Compound  Symmetry  Theory  Direct absorption onset at α = 1 μm⁻¹ [eV]  Theoretical absorption onset relative to the band gap [eV]  Direct absorption onset at α = 10 μm⁻¹ [eV]  Direct absorption coefficient at 589 nm [per μm]  Maximum theoretical PV efficiency for a 0.5-micrometer-thick absorber (direct absorption only) [%]
Na4IrSbO6  No. 5  r²SCAN shifted to the HSE06 gap  3.43  0.57  3.88  0.00  1.7